Calculated properties

| Crystal | System | Functional | Remark | Core-level Hf 4f7/2 binding energy (from the vacuum level of the adsorbate-free surface, calibrated to one measured line) [eV] |
|---|---|---|---|---|
| HfO₂(1̄11) (monoclinic, clean surface) | surface Hf atom (bonded to 6 O, and to N of the adsorbate; 1.3 Å below the adsorbate-free surface's top heavy atom; one of 2 alike) beside the adsorbed product of the step SiMe3(NMe2) → SiMe3* + NMe2*, coverage = 0.76/nm2 | HSE06 ΔSCF on r2SCAN+rVV10 geometries | its lab check passed, but had no case like this; its calibration, in a metal, may not carry over; the product may have lower forms; less sure for a transition metal in a compound | 21.45 |
| α-cristobalite SiO2(101) with 4.9 single silanols per nm² | Hf atom (in AlCl3HHfO2; bonded to O and 3 Cl, and to O of the surface) of the adsorbed product of the step Al-O-H* + HfCl4 → Al-O-HfCl3* + HCl (earlier: AlMe3 monomer binds at O-H and loses Me as CH4, then H2O replaces the grafted group's Me with OH, releasing CH4 (twice)), coverage 0.61 per nm² | r2SCAN ΔSCF on r2SCAN+rVV10 geometries | its lab check passed, but had no case like this; its calibration, in a metal, may not carry over; the product may have lower forms; less sure for a transition metal in a compound | 22.90 |